We ran PET-OMat-S (machine-learned potential) on Co1 Cu1 Pt1 (I4mm) and found that its average volume per atom is 13.0 Å^3/atom.
When Cd5S3Se2 (R3m) is calculated with DFT-PBEsol, the average volume per atom is 26.0 Å^3/atom.